| Crystal | System | Theory | Remark | ΔE relative to wurtzite [meV per formula unit] |
|---|---|---|---|---|
| zinc blende AlN with Mg on 37.5% of the cation sites and W on 12.5% of the cation sites | stress-free, one quasi-random Al24Mg18W6N48 cell | DFT (LDA) | not checked against measurements | -7.9 |
| layered hexagonal (held flat) ZnO with La on 12.5% of the cation sites and compensating vacancies on 6.25% of the cation sites | stress-free, one quasi-random Zn39La6O48 cell | DFT-r2SCAN | not checked against measurements | 145.4 |
| layered hexagonal (held flat) Zn0.67Mg0.33O with In on 8.33% of the cation sites and compensating vacancies on 4.17% of the cation sites | stress-free, one quasi-random Zn26Mg16In4O48 cell | HSE06 on r2SCAN+rVV10 geometries | not checked against measurements | 8.5 |
| layered hexagonal (held flat) AlN with Sr on 8.33% of the cation sites and Si on 8.33% of the cation sites | stress-free, one quasi-random Al40Sr4Si4N48 cell | DFT-r2SCAN | not checked against measurements | 328.5 |
| cation-deficient rocksalt ZnO with 12.5% In and 6.25% compensating vacancies on the cation sublattice | σ = 0, single SQS configuration, Zn39In6O48 | r2SCAN+rVV10 | this method missed its lab check | 42.0 |
| NaCl-type ZnO with 8.33% Na and 8.33% Y substitution on the cation sublattice | σ = 0, single SQS configuration, Zn40Na4Y4O48 | DFT-PBEsol | the same calculation in r2SCAN+rVV10 missed its lab check | 109.2 |
| La-doped zinc-blende ZnO (8.33% of cation sites) with 4.17% compensating cation vacancies | σ = 0, single SQS configuration, Zn42La4O48 | r2SCAN+rVV10 | not checked against measurements | 5.6 |
| rock salt ZnO with La on 4.17% of the cation sites and compensating vacancies on 2.08% of the cation sites | stress-free, one quasi-random Zn45La2O48 cell | DFT (LDA) | the same calculation in r2SCAN+rVV10 missed its lab check | 198.5 |
| rock salt GaN with Zn on 25% of the cation sites and Mo on 8.33% of the cation sites | stress-free, one quasi-random Ga32Zn12Mo4N48 cell | DFT-PBEsol | the same calculation in r2SCAN+rVV10 missed its lab check; an electronic state is unsure; a structure has almost no gap, so the k-mesh may be too coarse | 599.1 |
| layered hexagonal (held flat) Al0.67Sc0.33N with Ca on 4.17% of the cation sites and Ti on 4.17% of the cation sites | stress-free, one quasi-random Al28Sc16Ti2Ca2N48 cell | DFT (LDA) | not checked against measurements | 14.2 |
| rock salt Al0.75Sc0.25N with Zn on 2.08% of the cation sites and Hf on 2.08% of the cation sites | stress-free, one quasi-random Al34Sc12HfZnN48 cell | DFT (LDA) | the same calculation in r2SCAN+rVV10 missed its lab check | 59.9 |
| Ce-doped zinc-blende Zn0.67Mg0.33O (2.08% of cation sites) with 2.08% compensating cation vacancies | σ = 0, single SQS configuration, Zn30Mg16CeO48 | DFT-PBEsol | not checked against measurements | 27.6 |